Calculated properties

With rev-vdW-DF2, we obtain for the reaction NH3* → NH2* + H* on Ru(0001) precovered with 2.0 tmm per nm² (1.02 nm² cell, tmm: trimethylenemethane) (remark: this method missed its lab check on clean surfaces' barriers; any barrier to entering the layer is left out) a TS energy vs. gas-phase reactant of 0.22 eV.
Calculations on the bond-breaking step MoF₆* → MoF₅* + fluorine adatom on molybdenum (110) with a preadsorbed NH density of 10.7 nm⁻² (1.12 nm² cell) with rev-vdW-DF2 (remark: this method missed its lab check on clean surfaces' barriers; any barrier to entering the layer is left out; DFT didn't follow the whole path) yield a TS energy vs. gas-phase reactant of -1.74 eV.